First-principles data

calcia, Cd_{Ca}, site fraction 1/16
functional: HSEsol
calculated largest energy gap near the Fermi level: 5.182 eV
calculated ε(lowest unoccupied) − ε(highest occupied): 5.182 eV
expt.: undoped CaO (NaCl type, Fm-3m): band gap = 7.0 eV (approximate value)